## TaGe2 [P6222], -1.5% biaxial strain in the (10-10) plane
DFT-r2SCAN results
unit cell dimension c: 6.641 Å
volumetric mass density: 11.51 g/cm3
average nearest-neighbour interatomic distance: 2.626 Å
shortest Ta–neighbor distance in the first coordination shell: 2.639 Å
maximum first-shell Ta–neighbour separation r$_{max}$: 2.928 Å
lattice strain perpendicular to the (10$\bar{1}$0) planes: 0.806 %
lab value: unstrained TaGe2 (C40, P6222): a = 4.96, c = 6.75 Å; unstrained TaGe2 (CrSi2 type, P6222): density = 11.28 g/cm³ (pycnometric)